Task: estimate the r2SCAN+rVV10 result for a free-standing (001) film of 4 cation layers cut from polar orthorhombic (Pca21) ZrO2 (polar axis c, with 2 × (O replaced by 2 F) on each face per 27 Å² cell, faces named by its polarization as cut) (remark: not checked against measurements; the film left that phase as it relaxed, and what it became depends on the search).
Answer: excess stress per surface in the direction of the 5.06 Å cell edge (positive values tensile) -2.58 N/m, half the slab's total excess 2D stress perpendicular to the 5.06 Å lattice vector (tensile positive) -3.52 N/m and magnitude of the shear component of the excess stress per face along the 5.06 Å axis 0.01 N/m